Calculations on a neutral vacant tantalum site (Va(Ta)) (site 2 of 2) in Ta3WTi2C6 (space group P-1) (supercell of 24 atoms) with r²SCAN+SOC yield a D(E) averaged from about 0.4 eV below to about 0.4 eV above EF of 0.262 states/eV per atom.